{"formula": "alpha-Al2O3", "sg": "R-3c", "case": "carbon–nitrogen complex (C_O–N_O), charge-state-specific ground-state geometry", "xc": "r2SCAN meta-GGA", "remark": "the spin is unsure; not checked against measurements", "transition level ε(+/0) measured from the VBM [eV]": 2.75, "pressure coefficient of ε(+1/0) − EV [meV/GPa]": -3, "d(EC − ET)/dp, +1/0 level [meV/GPa]": 53}
{"formula": "an extra Ni atom in amorphous Zr2Al2O7", "case": "mean over cells' lowest sites", "xc": "PBEsol on r²SCAN geometries", "remark": "not checked against measurements; a learned potential made the glass", "transition level ε(3+/2+) measured from the VBM [eV]": 0.75, "transition level ε(2+/+) measured from the VBM [eV]": 1.55}
{"formula": "rutile SnO2", "sg": "P42/mnm", "case": "Ta on Sn's site next to Zn on Sn's site, in its lowest form at each charge", "xc": "HSE06 hybrid DFT", "remark": "not checked against measurements", "transition level ε(+/0) measured from the VBM [eV]": 0.44, "pressure coefficient of ε(+1/0) − EV [meV/GPa]": -5, "d(EC − ET)/dp, +1/0 level [meV/GPa]": 60}
{"formula": "NH3 on Se's site in free-standing monolayer 2H-WSe2", "xc": "dielectric-dependent range-separated hybrid r²SCAN", "remark": "the same atoms are lower as another defect; such values missed their lab check", "transition level ε(+/0) measured from the VBM [eV]": 0.83, "transition level ε(+/0) measured down from the CBM [eV]": 1.74, "charge-state transition energy E(+1/0) on the absolute vacuum scale [eV]": -4.93, "transition level ε(0/-) measured from the VBM [eV]": 2.09, "transition level ε(0/-) measured down from the CBM [eV]": 0.48, "charge-state transition energy E(0/-1) on the absolute vacuum scale [eV]": -3.67}
{"formula": "HfO2", "sg": "P42/nmc", "case": "substitutional rhodium impurity at the hafnium site", "xc": "r²SCAN with HSE06 band edges", "remark": "less sure for a partly filled d or f shell; a charge may not be stable; the host's gap may be too narrow", "transition level ε(4+/3+) measured from the VBM [eV]": 1.31, "transition level ε(4+/3+) measured down from the CBM [eV]": 5.06, "transition level ε(3+/2+) measured from the VBM [eV]": 1.32, "transition level ε(3+/2+) measured down from the CBM [eV]": 5.05, "transition level ε(2+/+) measured from the VBM [eV]": 1.50, "transition level ε(2+/+) measured down from the CBM [eV]": 4.87}
{"formula": "monoclinic ZrO2", "sg": "P21/c", "case": "Ta on Zr's site next to a vacancy of O, in its lowest form at each charge", "xc": "DD-r²SCAN", "remark": "its two charges lie on unlike sites or axes; not checked against measurements", "transition level ε(+/0) measured from the VBM [eV]": 4.76, "pressure coefficient of ε(+1/0) − EV [meV/GPa]": 9, "d(EC − ET)/dp, +1/0 level [meV/GPa]": -7}
{"formula": "ZnTe", "case": "substitutional lead impurity at the zinc site", "xc": "r²SCAN+rVV10 with HSE06 band edges", "remark": "spin-orbit coupling matters here, and is left out", "transition level ε(+/0) measured from the VBM [eV]": 0.68, "transition level ε(+/0) measured down from the CBM [eV]": 1.65}
{"formula": "YAG (Al5Y3O12)", "case": "substitutional calcium impurity at the aluminum site, Wyckoff 16a site, 6-fold coordinated by O, mean neighbour distance 1.92 Å", "xc": "DD-RSH-CAM", "remark": "the host's gap may be too wide; this method missed its lab check", "transition level ε(+/-) measured from the VBM [eV]": 2.08, "transition level ε(+/-) measured down from the CBM [eV]": 6.00}
{"formula": "amorphous Al2SiO5 with one added Mo atom", "case": "mean over the most stable site of each cell", "xc": "r²SCAN+rVV10 on r²SCAN geometries", "remark": "not checked against measurements; a learned potential made the glass", "transition level ε(3+/2+) measured from the VBM [eV]": 1.28, "transition level ε(2+/0) measured from the VBM [eV]": 2.81}
{"formula": "alpha-MoTe2", "case": "substitutional bismuth impurity at the molybdenum site", "xc": "r²SCAN+rVV10 with HSE06 band edges", "remark": "spin-orbit coupling matters here, and is left out; a charge may not be stable; this method missed its lab check", "transition level ε(+/0) measured from the VBM [eV]": 0.40, "transition level ε(+/0) measured down from the CBM [eV]": 0.79, "transition level ε(0/-) measured from the VBM [eV]": 0.60, "transition level ε(0/-) measured down from the CBM [eV]": 0.59, "transition level ε(-/2-) measured from the VBM [eV]": 0.92, "transition level ε(-/2-) measured down from the CBM [eV]": 0.27}
{"formula": "diamond cubic Si", "sg": "Fd-3m", "case": "In on Si's site next to Zn on Si's site, net spin 1 μB at charge 0 and 0 μB at charge -1", "xc": "DD-r²SCAN", "remark": "depends on the cell's size", "transition level ε(0/-) measured from the VBM [eV]": 0.25, "transition level ε(0/-) measured down from the CBM [eV]": 0.90}
{"formula": "Hf substitutional at the Se site of freestanding single-layer 2H-MoSe2", "xc": "dielectric-dependent range-separated hybrid r²SCAN", "remark": "the defect holds the carrier little better than the perfect sheet does; such values missed their lab check", "transition level ε(0/-) measured from the VBM [eV]": 2.44, "transition level ε(0/-) measured down from the CBM [eV]": 0.00, "charge-state transition energy E(0/-1) on the absolute vacuum scale [eV]": -3.55}
{"formula": "zircon-type ZrSiO4", "case": "substitutional vanadium impurity at the silicon site", "xc": "HSE06 hybrid DFT", "remark": "less sure for a partly filled d or f shell; the host's gap may be too narrow; this method missed its lab check", "transition level ε(+/0) measured from the VBM [eV]": 3.19, "transition level ε(+/0) measured down from the CBM [eV]": 3.27, "transition level ε(0/-) measured from the VBM [eV]": 4.12, "transition level ε(0/-) measured down from the CBM [eV]": 2.34}
{"formula": "Ge4SeS3", "sg": "P-1", "case": "substitutional rhodium impurity at the germanium site, ordered alloy, Wyckoff 2i, site coordination 2 S + 1 Se, d_avg = 2.48 Å", "xc": "r²SCAN+rVV10 with HSE06 band edges", "remark": "less sure for a partly filled d or f shell; a charge may not be stable", "transition level ε(2-/3-) measured from the VBM [eV]": 1.22, "transition level ε(2-/3-) measured down from the CBM [eV]": 0.40}
{"formula": "paraguanajuatite (Bi2Se3)", "case": "substitutional silicon impurity at the selenium site, substitutional on Wyckoff letter c (multiplicity 6), bismuth coordination number 3, mean neighbour distance 2.85 Å", "xc": "r²SCAN+rVV10 with HSE06 band edges", "remark": "spin-orbit coupling matters here, and is left out; this method missed its lab check", "transition level ε(4+/0) measured from the VBM [eV]": 0.48, "transition level ε(4+/0) measured down from the CBM [eV]": 0.33}
{"formula": "adjacent Co_Mo–O_S complex in free-standing monolayer 2H-MoS2", "xc": "r²SCAN+rVV10", "remark": "such values missed their lab check", "transition level ε(+/0) measured from the VBM [eV]": 0.28, "transition level ε(+/0) measured down from the CBM [eV]": 1.49, "charge-state transition energy E(+1/0) on the absolute vacuum scale [eV]": -5.88, "transition level ε(0/-) measured from the VBM [eV]": 1.31, "transition level ε(0/-) measured down from the CBM [eV]": 0.46, "charge-state transition energy E(0/-1) on the absolute vacuum scale [eV]": -4.85}